Simulation summary

* reaction Ni(CO)4* → Ni(CO)3* + CO* on Al/Ni-terminated NiAl(110) precovered with 5.3 CH3 per nm², simulation cell of 0.94 nm² in the surface plane: harmonic transition-state theory on r²SCAN+rVV10//rev-vdW-DF2 (remark: the same calculation in rev-vdW-DF2 missed its lab check on clean surfaces' barriers; the layer rearranges into a lower form than its reference; counts from the reactant's rearranged layer; the top may be too high, as its layer is in a higher form than the reactant's; may be too fast, as any rise to the separated fragments isn't counted) log10(k$_1$/s⁻¹), forward step, T = 200 °C 11.1, log10(k$_1$/s⁻¹), forward step, T = 300 °C 10.9, log10(k$_1$/s⁻¹), forward step, T = 400 °C 10.8
* *MoO(NH)(OH)Cl → *MoO(OH)Cl + *NH on β-Mo$_2$N(001) (Mo/N-terminated): harmonic transition-state theory on optB88-vdW//rev-vdW-DF2 (remark: the same calculation in rev-vdW-DF2 missed its lab check on barriers) log10(k$_1$/s⁻¹), forward step, T = 200 °C -1.8, log10(k$_1$/s⁻¹), forward step, T = 300 °C 0.8, log10(k$_1$/s⁻¹), forward step, T = 400 °C 2.6, log10(k$_{rev}$/s⁻¹) at 300 °C, per site at unit coverages 2.5
* the reaction CC(O)CHC(C)O* → CC(O)CHCO* + C* on Rh(211): harmonic transition-state theory on optB88-vdW//rev-vdW-DF2 (remark: the same calculation in rev-vdW-DF2 missed its lab check on barriers; a much lower path may exist) log10(k$_1$/s⁻¹), forward step, T = 200 °C -0.6, log10(k$_1$/s⁻¹), forward step, T = 300 °C 2.1, log10(k$_1$/s⁻¹), forward step, T = 400 °C 3.9, log10(k$_{rev}$/s⁻¹) at 300 °C, per site at unit coverages 0.6
* CH$_3$C(O)CHCHCHCH(a) → CH$_3$C(O)CHCHCHC(a) + H(a) on the Ru(0001) facet: harmonic transition-state theory on RPBE//rev-vdW-DF2 log10(k$_1$/s⁻¹), forward step, T = 200 °C 10.5, log10(k$_1$/s⁻¹), forward step, T = 300 °C 10.9, log10(k$_1$/s⁻¹), forward step, T = 400 °C 11.2, log10(k$_{rev}$/s⁻¹) at 300 °C, per site at unit coverages 8.1
* SiI$_2$CH$_2$CHCH$_2$* → CH$_2$CHCH$_2$* + SiI$_2$* over the Si-terminated (011) facet of PtSi (b < a < c): harmonic transition-state theory on r²SCAN+rVV10//rev-vdW-DF2 (remark: the same calculation in rev-vdW-DF2 missed its lab check on barriers; a lower path, on which other bonds change too, may exist) log10(k$_1$/s⁻¹), forward step, T = 200 °C -1.8, log10(k$_1$/s⁻¹), forward step, T = 300 °C 1.1, log10(k$_1$/s⁻¹), forward step, T = 400 °C 3.1, log10(k$_{rev}$/s⁻¹) at 300 °C, per site at unit coverages 4.5
* SiF$_2$CH$_3$* → CH$_3$* + SiF$_2$* on Si-terminated tetragonal MoSi$_2$(112): harmonic transition-state theory on r²SCAN+rVV10//rev-vdW-DF2 (remark: the same calculation in rev-vdW-DF2 missed its lab check on barriers; only an estimate, as no saddle converged) log10(k$_1$/s⁻¹), forward step, T = 200 °C 3.9, log10(k$_1$/s⁻¹), forward step, T = 300 °C 5.3, log10(k$_1$/s⁻¹), forward step, T = 400 °C 6.3, log10(k$_{rev}$/s⁻¹) at 300 °C, per site at unit coverages 4.3
* CH$_3$CH* → CH$_2$CH* + H* on the Al-terminated RuAl(100) surface: harmonic transition-state theory on r²SCAN+rVV10//rev-vdW-DF2 (remark: the same calculation in rev-vdW-DF2 missed its lab check on barriers) log10(k$_1$/s⁻¹), forward step, T = 200 °C 4.2, log10(k$_1$/s⁻¹), forward step, T = 300 °C 5.7, log10(k$_1$/s⁻¹), forward step, T = 400 °C 6.8, log10(k$_{rev}$/s⁻¹) at 300 °C, per site at unit coverages 6.2
* dissociation of adsorbed COOH into adsorbed CO and OH on the Al-terminated Al$_3$Ta(110) surface: harmonic transition-state theory on optB88-vdW//rev-vdW-DF2 (remark: the same calculation in rev-vdW-DF2 missed its lab check on barriers) log10(k$_1$/s⁻¹), forward step, T = 200 °C 6.4, log10(k$_1$/s⁻¹), forward step, T = 300 °C 7.5, log10(k$_1$/s⁻¹), forward step, T = 400 °C 8.3, log10(k$_{rev}$/s⁻¹) at 300 °C, per site at unit coverages -1.0
* Ti(C$_2$H$_5$)Cl$_3$* → Ti(C$_2$H$_4$)Cl$_3$* + H* on the Al-terminated Al$_3$Ti(110) surface: harmonic transition-state theory on RPBE//rev-vdW-DF2 (remark: the program warned about an electronic state; further bonds break past the saddle) log10(k$_1$/s⁻¹), forward step, T = 200 °C 5.2, log10(k$_1$/s⁻¹), forward step, T = 300 °C 6.6, log10(k$_1$/s⁻¹), forward step, T = 400 °C 7.6, log10(k$_{rev}$/s⁻¹) at 300 °C, per site at unit coverages 10.6
* the reaction CH3C(C)NCCHN* → CH3C(C)NC* + HCN* on Al/Co-terminated CoAl(110): harmonic transition-state theory on optB88-vdW//rev-vdW-DF2 (remark: the same calculation in rev-vdW-DF2 missed its lab check on barriers) log10(k$_1$/s⁻¹), forward step, T = 200 °C -0.2, log10(k$_1$/s⁻¹), forward step, T = 300 °C 2.2, log10(k$_1$/s⁻¹), forward step, T = 400 °C 3.9
* the reaction Ti(N(CH3)2)2Cp(NH)* → Ti(HN(CH3)2)(N(CH3)2)CpN* on N/Ti-terminated TiN(100): harmonic transition-state theory on r²SCAN+rVV10//rev-vdW-DF2 (remark: the same calculation in rev-vdW-DF2 missed its lab check on barriers; a much lower path may exist) log10(k$_1$/s⁻¹), forward step, T = 200 °C -8.2, log10(k$_1$/s⁻¹), forward step, T = 300 °C -4.1, log10(k$_1$/s⁻¹), forward step, T = 400 °C -1.1, decadic logarithm of the backward rate coefficient in s⁻¹ at 300 °C 5.9
* CH$_3$CC* + O* -> CH$_2$CC* + OH* on Ni (111): harmonic transition-state theory on RPBE//rev-vdW-DF2 log10(k$_f$/s⁻¹) at 200 °C, per site at unit coverages 0.2, log10(k$_f$/s⁻¹) at 300 °C, per site at unit coverages 2.3, log10(k$_f$/s⁻¹) at 400 °C, per site at unit coverages 3.9, log10(k$_{rev}$/s⁻¹) at 300 °C, per site at unit coverages 7.0
* the reaction TiF* + H* → Ti* + HF* on Si-terminated C54-TiSi2(111): harmonic transition-state theory on rev-vdW-DF2 (remark: this method missed its lab check on barriers; the saddle is only one stage's, and another may be higher; DFT didn't follow the whole path; the saddle is mainly another motion than the bond's breaking) log10(k$_f$/s⁻¹) at 200 °C, per site at unit coverages -9.8, log10(k$_f$/s⁻¹) at 300 °C, per site at unit coverages -5.5, log10(k$_f$/s⁻¹) at 400 °C, per site at unit coverages -2.5, log10(k$_{rev}$/s⁻¹) at 300 °C, per site at unit coverages 13.0
* O$_3$(a) → O$_2$(a) + O(a) on the Cu(111) facet: harmonic transition-state theory on r²SCAN+rVV10//rev-vdW-DF2 (remark: the same calculation in rev-vdW-DF2 missed its lab check on barriers; it probably has a faster way to split) log10(k$_1$/s⁻¹), forward step, T = 200 °C 12.4, log10(k$_1$/s⁻¹), forward step, T = 300 °C 12.5, log10(k$_1$/s⁻¹), forward step, T = 400 °C 12.6, log10(k$_{rev}$/s⁻¹) at 300 °C, per site at unit coverages -4.3, common logarithm of the reaction probability per molecule striking the surface from the gas at 300 °C 0.0
* reaction Mo(PhMe)2* + O* → Mo(PhMe)* + cyclo[C(CH3)(O)CHCHCHCHCH]* on Mo(110): harmonic transition-state theory on rev-vdW-DF2 (remark: this method missed its lab check on barriers; the path may rise further; only an estimate, as no saddle converged) log10(k$_f$/s⁻¹) at 200 °C, per site at unit coverages -0.6, log10(k$_f$/s⁻¹) at 300 °C, per site at unit coverages 1.5, log10(k$_f$/s⁻¹) at 400 °C, per site at unit coverages 3.0, log10(k$_{rev}$/s⁻¹) at 300 °C, per site at unit coverages -10.9
* formation of H* and P* from PH* on the Si-terminated IrSi(011) slab (bulk lattice parameters b < a < c): harmonic transition-state theory on optB88-vdW//rev-vdW-DF2 (remark: the same calculation in rev-vdW-DF2 missed its lab check on barriers) log10(k$_1$/s⁻¹), forward step, T = 200 °C 10.2, log10(k$_1$/s⁻¹), forward step, T = 300 °C 10.7, log10(k$_1$/s⁻¹), forward step, T = 400 °C 11.0, log10(k$_{rev}$/s⁻¹) at 300 °C, per site at unit coverages 12.3